Computed values

r2SCAN's bands and phonons, by Fröhlich's formula run on wurtzite BeO (space group P63mc) finished: larger of the electron and hole Fröhlich coupling constants, using r2SCAN phonons = 3.1